Simulation summary

LDA gives monoclinic Ag3RuF7 in Cm a maximum local spin moment of 1.427 Bohr magnetons.

PET-MAD-S 1.6 (machine-learned potential) gives rhombohedral In2Al3AsSb4 in R3m a mean atomic volume of 30.3 Å3/atom.

LDA gives rhombohedral NbVRu3Si2 in R3m a near-Fermi-level density of states (DOS, window half-width ≈ 0.2 eV) of 0.146 states/eV per atom.

MACE-MPA-0 (machine-learned potential) predicts that rhombohedral Cu3AuS2 in R32 has a mean atomic volume of 21.0 Å3/atom.

PET-OMAD-S (machine-learned potential) predicts that monoclinic Ca2Al3GaTe8 in C2 (remark: doubtful: it relaxed to a cell whose proportions differ from the given one's by over 8%) has a Hill shear modulus of 9.63 GPa, a Hill-averaged Young's modulus of 25.05 GPa, a Voigt-Reuss-Hill Poisson ratio ν_VRH of 0.300, a longitudinal wave speed c_L in a polycrystal of 2.695 km s⁻¹, a polycrystalline shear wave velocity of 1.440 km s⁻¹ and a Debye temperature from elastic constants of 150.9 K.

HSEsol gives monoclinic TaNb2MoC4 in Cm (sheared by +1.8% between the [100] and [010] axes) a calculated bandgap energy of 0.00 eV.

PBEsol gives CoNi5Ge3 in Amm2 a magnetization M of 0.05 μB/atom.

r2SCAN gives Y4ZrN5 in I4/m a near-Fermi-level density of states (DOS, window half-width ≈ 0.2 eV) of 0.144 states/eV per atom, a Hill shear modulus of 140.0 GPa, a Hill-averaged Young's modulus of 335.9 GPa, an elastic stiffness constant C11 of 376.4 GPa, an elastic stiffness constant C12 of 93.95 GPa and an elastic stiffness constant C13 of 90.28 GPa.

EAM (force field) predicts that orthorhombic Fe6Pt5Ni in Immm (-1% (100) biaxial strain) has a mean atomic volume of 12.4 Å3/atom.

PBEsol gives orthorhombic Pb2CdSnTe4 in Imma (Imma chemical order, 62% hetero-pairs) a calculated bandgap energy of 0.00 eV.

MACE-MPA-0+D3(BJ) (machine-learned potential) gives Lu2S3 in R-3m (+2% biaxial strain in the (0001) plane) a mean atomic volume of 25.0 Å3/atom.

PET-OMAD-S (machine-learned potential) gives tetragonal PbZnS2 in I-42d a mean atomic volume of 22.9 Å3/atom.

LDA predicts that tetragonal Ti4MoCu3 in P4/mmm has a near-Fermi-level density of states (DOS, window half-width ≈ 0.2 eV) of 1.252 states/eV per atom, a spin polarisation near the Fermi level of -0.24 % and a maximum local spin moment of 0.348 Bohr magnetons.

WC predicts that tetragonal Sc4CSb2 in I4/mmm has a mean atomic volume of 20.5 Å3/atom.

HSE06 gives orthorhombic Rb2GeSb2 in Ibam a formation energy per atom of -0.36 eV per atom.

r2SCAN+rVV10 gives rhombohedral La2PtNi3 in R-3m (lattice fixed to that of Ca2PtNi3) a calculated bandgap energy of 0.00 eV.

HSE06+D3(BJ) gives triclinic C24H10F24N10Rh2 in P-1 (at p = 0.5 GPa) (remark: doubtful: the cell isn't fully relaxed) a calculated bandgap energy of 4.53 eV.

M11 predicts that monoclinic YCu2BiO2Se2 in Cm has a calculated bandgap energy of 6.75 eV.

PET-OMat-S (machine-learned potential) predicts that tetragonal CdSc2Zr in P4/mmm has a mean atomic volume of 23.0 Å3/atom.

PBEsol gives triclinic Cu2CdGeSeS3 in P1 (P1 chemical order, 50% hetero-pairs) an energy relative to the Cm ordering with 67% unlike pairs of 16.57 meV/atom.

PBEsol gives Sr2SiGeH12 in R-3m (+2.4% biaxial strain in the (0001) plane) a mean atomic volume of 10.1 Å3/atom.

r2SCAN predicts that tetragonal Rh2CoBi in I4/mmm has a bulk modulus K of 167 GPa.

PBEsol gives a two-dimensional structure of USbAsO6 a calculated direct band gap of 2.167 eV.

r2SCAN gives orthorhombic HfRhP in Pnma a mass per unit volume of 11.57 g/cm3, a mean nearest-neighbor separation of 2.502 angstrom, an a of 6.452 angstrom, a lattice constant b of 3.768 angstrom, a c-axis lattice parameter of 7.377 angstrom and an average distance from the Hf site to its 15 nearest neighbors of 2.969 angstrom.

PET-OMat-S (machine-learned potential) predicts that rhombohedral MnZrO3 in R3c ((0001) in-plane biaxial strain of +1.5%, no out-of-plane cell relaxation) has a total energy per atom referenced to zero strain of 6.592 meV/atom and a ⟨σ_∥⟩ (tension positive) of 5.492 GPa.

PBEsol gives rhombohedral Rb2KAg3Sb2 in R-3m a formation energy per atom of -0.29 eV per atom.

AM05 predicts that tetragonal Ag4Al3 in I4mm (+1.2% (001) biaxial strain) (remark: doubtful) has a near-Fermi-level density of states (DOS, window half-width ≈ 0.2 eV) of 0.406 states/eV per atom.

PBEsol gives InCo2AsP in Fmm2 (on the lattice of MgCo2AsP) a mean nearest-neighbor separation of 2.329 angstrom and an average distance from the In site to its 16 nearest neighbors of 2.977 angstrom.

HSE06 gives tetragonal BeMnS2 in I-42d (at p = 1.5 GPa) a conduction-band effective mass of 0.80 m0.

PBEsol gives hexagonal ZrRuSi in P-62m (sheared by +1.2% between the [1-100] and [0001] axes) a near-Fermi-level density of states (DOS, window half-width ≈ 0.2 eV) of 0.463 states/eV per atom, a total energy per atom referenced to zero strain of 0.900 meV/atom and a shear stress of 1.541 GPa.

HSE06 predicts that Cr2Cu5Ni in I4/mmm (remark: doubtful: it includes the strain energy of another functional's geometry) has a formation energy per atom of 0.10 eV per atom.

HSE06 gives Y3CuSnSe7 in P63 (on the lattice of La3CuSnSe7) a calculated bandgap energy of 2.29 eV.